Simulation summary

Ti<sub>5</sub>Al<sub>2</sub>CN<sub>2</sub> (R3m, rhombohedral), (01-15) surface
functional: r2SCAN
E<sub>surf</sub>: 2.07 J m-2

Sm<sub>5</sub>Ir<sub>3</sub> (P4/ncc, tetragonal), (101) surface
functional: r2SCAN
remark: perhaps lowered by a distortion
E<sub>surf</sub>: 1.15 J m-2

CdZn<sub>2</sub>S<sub>3</sub> (Cmc2<sub>1</sub>, orthorhombic), (100) surface
functional: r2SCAN
E<sub>surf</sub>: 0.47 J m-2

NbPdGe (Pnma, orthorhombic), (112) surface
functional: r2SCAN+rVV10
E<sub>surf</sub>: 2.00 J m-2

InRuO4 (P21/c), (10-1) surface
functional: r2SCAN
E<sub>surf</sub>: 1.26 J m-2

KV<sub>3</sub>O<sub>8</sub> (P2<sub>1</sub>/m, monoclinic), (10-2) surface
functional: r2SCAN+rVV10
E<sub>surf</sub>: 0.43 J m-2

Y<sub>4</sub>Se<sub>7</sub> (P-42m, tetragonal), (100) surface
functional: r2SCAN+rVV10
E<sub>surf</sub>: 0.71 J m-2

Ca5MgO6 (C2/m), (131) surface
functional: r2SCAN+rVV10
E<sub>surf</sub>: 0.93 J m-2

beta-Na<sub>2</sub>U<sub>2</sub>O<sub>7</sub>, (110) surface
functional: r2SCAN
remark: may be polar
E<sub>surf</sub>: 0.70 J m-2

NaGdSe<sub>2</sub> (R-3m, rhombohedral), (0001) surface
functional: r2SCAN
E<sub>surf</sub>: 0.47 J m-2

Ag<sub>18</sub>FeN<sub>6</sub>Se<sub>5</sub>O<sub>18</sub> (P3, trigonal), (11-20) surface
functional: r2SCAN
remark: may be polar
E<sub>surf</sub>: 0.54 J m-2

HgGeS (Pmmn, orthorhombic), (013) surface
functional: r2SCAN+rVV10
remark: perhaps lowered by a distortion
E<sub>surf</sub>: 0.30 J m-2

ZrNb<sub>2</sub>C<sub>3</sub> (Immm, orthorhombic), (103) surface
functional: r2SCAN
E<sub>surf</sub>: 1.59 J m-2

KTb<sub>2</sub>CuS<sub>4</sub> (Cmcm, orthorhombic), (131) surface
functional: r2SCAN
E<sub>surf</sub>: 0.63 J m-2

Rb<sub>16</sub>Hg<sub>7</sub>NiF<sub>32</sub> (Pmmm, orthorhombic), (201) surface
functional: r2SCAN
E<sub>surf</sub>: 0.30 J m-2

A15 Nb<sub>3</sub>Sn, (210) surface
functional: r2SCAN
E<sub>surf</sub>: 2.02 J m-2

La<sub>2</sub>Ni<sub>9</sub>Sb (Cmmm, orthorhombic), (110) surface
functional: r2SCAN
E<sub>surf</sub>: 1.67 J m-2

SnNbO4 (Cm), (001) surface
functional: r2SCAN
E<sub>surf</sub>: 0.71 J m-2

LiCu<sub>8</sub>Al<sub>27</sub>As<sub>18</sub>Se<sub>18</sub> (P-4m2, tetragonal), (001) surface
functional: r2SCAN
remark: may be polar
E<sub>surf</sub>: 0.84 J m-2

Na<sub>3</sub>LaO<sub>3</sub> (Pm-3m, cubic), (100) surface
functional: r2SCAN+rVV10
E<sub>surf</sub>: 0.60 J m-2

MnPd7P2 (I4/mmm), (103) surface
functional: r2SCAN
E<sub>surf</sub>: 1.31 J m-2

ZrCu<sub>6</sub>Si<sub>2</sub> (P4/mmm, tetragonal), (113) surface
functional: r2SCAN
E<sub>surf</sub>: 1.57 J m-2

AlN, (11-20) surface
functional: r2SCAN
E<sub>surf</sub>: 2.51 J m-2

Ba<sub>8</sub>Sr<sub>7</sub>MgTi<sub>16</sub>O<sub>48</sub> (I4/mmm, tetragonal), (112) surface
functional: r2SCAN
E<sub>surf</sub>: 1.25 J m-2